We ran PBEsol on tetragonal ordered Mg₀.₅Cd₀.₅S₀.₅Se₀.₅ (space group P4/mmm) and found that its D(E) averaged from about 0.2 eV below to about 0.2 eV above E_F is 0.096 states/eV per atom, its shear modulus (VRH average) is 39.97 GPa, its polycrystalline Young's modulus (Hill) is 102.0 GPa, its elastic constant C11 is 129.0 GPa, its elastic constant C12 is 55.12 GPa and its elastic constant C13 is 45.33 GPa.
We ran PBEsol on YPdP (space group P63/mmc) (+3% biaxial strain in the (0001) plane) (remark: doubtful: the average over energy may be far from the value at the Fermi level itself, and can even change the other way) and found that its D(E) averaged from about 0.2 eV below to about 0.2 eV above E_F is 0.368 states/eV per atom.
We ran WC on hexagonal Ti₆InGe (space group P6̄m2) and found that its D(E) averaged from about 0.2 eV below to about 0.2 eV above E_F is 0.859 states/eV per atom.
We ran rSCAN on cubic SrAg₄In (space group F4̄3m) (on the lattice of SrPt4In) and found that its D(E) averaged from about 0.2 eV below to about 0.2 eV above E_F is 0.408 states/eV per atom.
When hexagonal MgPd₂Ga (space group P6₃/mmc) is calculated with r2SCAN, the D(E) averaged from about 0.2 eV below to about 0.2 eV above E_F is 0.404 states/eV per atom.
We ran r2SCAN-L on YWO4 (space group Cmmm) (remark: doubtful: a missing or small moment may come from starting with too little spin, or none) and found that its D(E) averaged from about 0.2 eV below to about 0.2 eV above E_F is 0.431 states/eV per atom.
When tetragonal Ti₂MoGa (space group P4/mmm) is calculated with WC, the D(E) averaged from about 0.2 eV below to about 0.2 eV above E_F is 0.653 states/eV per atom and the average band velocity magnitude at E_F is 3.593 10⁵ m/s.
When hexagonal Ti₄N₂AsSb (space group P6̄m2) is calculated with LDA, the D(E) averaged from about 0.2 eV below to about 0.2 eV above E_F is 0.492 states/eV per atom.
When tetragonal Sc₃Ir₂Ag (space group P4/mmm) is calculated with PBEsol+SOC (remark: doubtful), the D(E) averaged from about 0.2 eV below to about 0.2 eV above E_F is 0.432 states/eV per atom.
When orthorhombic ScZr₄In (space group Cmmm) is calculated with LDA, the D(E) averaged from about 0.2 eV below to about 0.2 eV above E_F is 1.197 states/eV per atom.
When trigonal YScAu₂Ge₂ (space group P3m1) (-0.8% biaxial strain in the (0001) plane) is calculated with r2SCAN (remark: doubtful: the average over energy may be far from the value at the Fermi level itself, and can even change the other way), the D(E) averaged from about 0.2 eV below to about 0.2 eV above E_F is 0.386 states/eV per atom.
When trigonal Hf₂Zr₃N₄ (space group P3̄m1) is calculated with OFR2, the D(E) averaged from about 0.2 eV below to about 0.2 eV above E_F is 0.473 states/eV per atom.
When trigonal ZrWNb₂N₄ (space group P3m1) is calculated with HSE06, the D(E) averaged from about 0.2 eV below to about 0.2 eV above E_F is 0.320 states/eV per atom.
We ran rev-vdW-DF2 on tetragonal Sr₃MgIn₂ (space group P4/mmm) and found that its D(E) averaged from about 0.2 eV below to about 0.2 eV above E_F is 0.639 states/eV per atom.
When monoclinic AgTaNb₂W₄ (space group C2/m) is calculated with r2SCAN+SOC, the D(E) averaged from about 0.2 eV below to about 0.2 eV above E_F is 0.742 states/eV per atom.
We ran BEEF-vdW on TiRu7 (space group P-6m2) and found that its D(E) averaged from about 0.2 eV below to about 0.2 eV above E_F is 1.067 states/eV per atom.
We ran PBEsol+SOC on tetragonal Ni₄PdPt₃ (space group I4/mmm) and found that its D(E) averaged from about 0.2 eV below to about 0.2 eV above E_F is 1.668 states/eV per atom, its highest spin moment of any atom is 0.633 μ_B and its max. abs. orbital moment on a single atom is 0.084 μ_B.
When tetragonal Co₂HfSi₂ (space group I4/mmm) (+1% biaxial strain in the (110) plane) is calculated with PBEsol, the D(E) averaged from about 0.2 eV below to about 0.2 eV above E_F is 0.506 states/eV per atom, the strain energy is 3.415 meV/atom and the mean biaxial stress (tension positive) is 4.215 GPa.
We ran N12-SX on trigonal Hf₂TiSe₃Te₃ (space group P3m1) (at 2 GPa) and found that its D(E) averaged from about 0.2 eV below to about 0.2 eV above E_F is 0.169 states/eV per atom.
We ran r2SCAN on AgCuSb (space group F-43m) and found that its D(E) averaged from about 0.2 eV below to about 0.2 eV above E_F is 0.331 states/eV per atom, its average band velocity magnitude at E_F is 10.15 10⁵ m/s, its unscreened plasma energy averaged over polarisation directions is 6.899 eV and its ρ_0λ averaged over transport directions is 10.82 10⁻¹⁶ Ω m².
We ran r2SCAN on orthorhombic HfNb₂TaC₄ (space group Pmm2) and found that its D(E) averaged from about 0.2 eV below to about 0.2 eV above E_F is 0.311 states/eV per atom.
When orthorhombic MoNAs (space group Cmc2₁) is calculated with PBEsol, the D(E) averaged from about 0.2 eV below to about 0.2 eV above E_F is 0.338 states/eV per atom, the shear modulus (VRH average) is 124.3 GPa, the polycrystalline Young's modulus (Hill) is 315.6 GPa, the VRH Poisson's ratio is 0.270, the longitudinal wave speed c_L in a polycrystal is 6.881 km s⁻¹ and the S-wave velocity of the polycrystalline material is 3.862 km s⁻¹.
When BaZn2GeAl (space group I4mm) (on the lattice of BaZn2GeSi) is calculated with PBEsol, the D(E) averaged from about 0.2 eV below to about 0.2 eV above E_F is 0.353 states/eV per atom, the unscreened plasma energy averaged over polarisation directions is 4.741 eV, the ω_p (basal plane) is 4.755 eV, the intraband plasma energy for polarisation parallel to the c axis is 4.713 eV, the ρ_0λ averaged over transport directions is 15.75 10⁻¹⁶ Ω m² and the basal-plane ρλ is 15.82 10⁻¹⁶ Ω m².
When Sb3Se2 (space group I4/mmm) is calculated with vdW-DF-cx, the D(E) averaged from about 0.2 eV below to about 0.2 eV above E_F is 0.574 states/eV per atom.
When tetragonal V₂Mn (space group I4/mmm) (-1.5% biaxial strain in the (110) plane, other dimensions held) is calculated with optB88-vdW, the D(E) averaged from about 0.2 eV below to about 0.2 eV above E_F is 0.493 states/eV per atom, the average band velocity magnitude at E_F is 5.330 10⁵ m/s, the strain energy is 9.245 meV/atom and the mean biaxial stress (tension positive) is -8.233 GPa.
When half-Heusler LuPtBi (space group F4̄3m) is calculated with r2SCAN, the D(E) averaged from about 0.2 eV below to about 0.2 eV above E_F is 0.048 states/eV per atom, the shear modulus (VRH average) is 45.39 GPa, the polycrystalline Young's modulus (Hill) is 118.8 GPa, the elastic constant C11 is 161.2 GPa, the elastic constant C12 is 75.04 GPa and the elastic constant C44 is 47.00 GPa.
When NbFeCoSi (space group F-43m) is calculated with BEEF-vdW, the D(E) averaged from about 0.2 eV below to about 0.2 eV above E_F is 0.293 states/eV per atom, the average band velocity magnitude at E_F is 2.457 10⁵ m/s, the degree of spin polarisation around E_F is 90.74 % and the highest spin moment of any atom is 1.127 μ_B.
We ran rSCAN on SrTiPt2In (space group I-4m2) (on the lattice of SrTiPt2Al) and found that its D(E) averaged from about 0.2 eV below to about 0.2 eV above E_F is 0.931 states/eV per atom.
When tetragonal ZrAuGa₂ (space group P4/mmm) is calculated with SCAN, the D(E) averaged from about 0.2 eV below to about 0.2 eV above E_F is 0.324 states/eV per atom and the average band velocity magnitude at E_F is 7.182 10⁵ m/s.
When RuAl (space group P2/m) (on the lattice of AgAl) is calculated with rev-vdW-DF2, the D(E) averaged from about 0.2 eV below to about 0.2 eV above E_F is 0.999 states/eV per atom.
We ran HISS on Sc2NiZnSi2 (space group Pmm2) and found that its D(E) averaged from about 0.2 eV below to about 0.2 eV above E_F is 0.362 states/eV per atom.
When Na2MoBr6 (space group R-3) (-4.5% uniaxial strain along [11-20], other dimensions held) is calculated with rVV10, the D(E) averaged from about 0.2 eV below to about 0.2 eV above E_F is 0.573 states/eV per atom, the degree of spin polarisation around E_F is 100 %, the highest spin moment of any atom is 1.651 μ_B, the strain energy is 6.511 meV/atom and the uniaxial normal stress (compression negative) is -1.756 GPa.